Simulation summary

We ran HSE06 on Ca on Al's site next to Ga on Al's site in wurtzite AlN (P63mc) (charge 0, spin 1/2, about C1 symmetry, nucleus: N with 2 Al at 1.90 to 1.93 Å, 1 Ga at 1.95 Å and 1 Ca at 2.22 Å, with the most spin) and found that its principal component of A(¹⁴N) with the smallest absolute value is -10.7 MHz, its principal component of A(¹⁴N) with the second-largest magnitude is -11.2 MHz, its ¹⁴N HFC tensor principal value of greatest magnitude is 97.4 MHz and its core spin-polarisation contribution to the ¹⁴N Fermi contact term is -36.1 MHz.

We ran PBEsol ΔSCF on r2SCAN+rVV10 geometries on an N atom (in C4H11NSi; bonded to 2 C and Si, and to Ru of the surface) of reacted SiH3(NEt2) (split into C4H11NSi (on O and Ru) and 2 × H (on Ru)) on Ru(0001) surface with a 1/4 ML p(2×2) oxygen adlayer in hcp hollow sites (at a coverage of 0.99/nm²) (remark: not checked against measurements; other products may be lower) and found that its core-level N 1s binding-energy shift (relative to N bonded to 2 C and Si in gaseous SiH3(NEt2), after adding the adsorbate-free surface's work function) is -0.11 eV.

When the product complex of the gas-phase ligand metathesis MoF5 + Al(N(CH3)2)3 → Mo(N(CH3)2)F4 + Al(N(CH3)2)2F (in the doublet electronic state) is calculated with r2SCAN-D4//ωB97X-D3(BJ) (remark: not checked against measurements), the H − H(separated reactants) at 298 K is -330.9 kJ/mol.

We ran HSE06 ΔSCF on r2SCAN+rVV10 geometries on a Ga atom (in C2H6Ga; bonded to 2 C, and to F and O of the surface) of reacted GaMe3 (split into C2H6Ga (on F and O) and CH3 (on Zn)) on wurtzite ZnO(10-10) fluorinated to 11.9 F/nm² (at a coverage of 0.75/nm²) (remark: not checked against measurements; the surface is metastable, as it has a lower form; other products may be lower) and found that its ΔBE(Ga 2p3/2) relative to Ga bonded to 3 C in GaMe3(g) is 0.53 eV.

We ran PBEsol on HSE06 geometries on a nearest-neighbor N_O–Mg_Al pair in alpha-Al2O3 (R-3c) (charge -1, spin 1/2, about C1 symmetry, nucleus: Al with 1 N at 1.88 Å and 5 O at 1.88 to 1.97 Å, 1.88 Å from the atom with the most spin) and found that its ²⁷Al C_Q is -5.87 MHz and its integrated spin magnetization in the atom's Voronoi volume is 0.003 electrons.

We ran LDA on Ruddlesden-Popper Sr5Ti4O13 with 1 Zr for Ti in 2 formula units (stress-free, space group C2, the ideal Ruddlesden-Popper cell's axes a ≤ b, single domain at 0 K and fixed strain) (remark: the same calculation in r2SCAN+rVV10 missed its lab check; functionals disagree on whether it's polar) and found that its differential permittivity along b averaged over fields from −1 to +1 MV/cm is 130, its P_ind along b at 1 MV/cm is 11.46 μC/cm2 and its energy storage density at 1 MV/cm along b is 4.69 J/cm³.

We ran DD-RSH-CAM on a Sb_Zn center in ZnMgSe2 (P-4m2) (ordered alloy) and found that its emission linewidth at 300 K for hole capture by the 0 charge state is 0.49 eV.

We ran ωB97X-D3(BJ) on the gas-phase oxidative addition Pt(CH2CHCH2)2 + HCl → PtH(CH2CHCH2)2Cl (remark: a species has a lower, rearranged form) and found that its ΔS_r(T = 298 K, P = 1 bar) is -137.8 J/(mol K) and its reaction zero-point energy change ΔE_ZPE is 12.6 kJ/mol.

When the reaction Ni(tmeda)Cl* → Ni(tmeda)* + Cl* on Si-terminated NiSi2(111) (tmeda: tetramethylethylenediamine) is calculated with rev-vdW-DF2, the imaginary frequency of the transition state (magnitude, rigid slab) is 64 cm⁻¹ and the zero-point energy correction to the forward activation energy is -0.01 eV.

When (Sc, P) co-doped anatase TiO2 (1 Sc_Ti + 1 P_Ti in 16 f.u.) (most stable configuration found, fully relaxed cell, P1 symmetry) is calculated with r2SCAN+rVV10 (remark: not checked against measurements), the mean bond distance around Ti is 1.937 angstrom, the Ti effective coordination number is 5.7, the mean bond distance around Sc is 2.046 angstrom, the Sc effective coordination number is 4.8, the mean bond distance around P is 1.555 angstrom and the P effective coordination number is 4.

When a nearest-neighbor F_i–Li_Zn pair in ZnGaInO4 (P2/m) (ordered cations, spin moment of 2 μB in the 0 charge state and 1 μB in the -1 charge state) is calculated with r2SCAN (remark: the same atoms are lower as another defect; from an extrapolated curve; such barriers missed their lab check, and real ones can be far lower), the classical barrier to hole trapping by the defect in charge state -1, from configuration-coordinate curves is 0.08 eV and the E_b (Marcus), hole capture, q = -1 is 0.07 eV.

We ran r2SCAN+rVV10 on the reaction H2O → OH* + H* (dissociative adsorption) on anatase TiO2(101), bare (calculated in a cell of 1.16 square nanometers) and found that its calculated thin-slab band gap with surface states for the starting surface is 2.89 eV, its calculated band gap of the thin slab at the transition state (surface states included) is 2.82 eV and its calculated final-state thin-slab band gap (products adsorbed, surface states included) is 2.88 eV.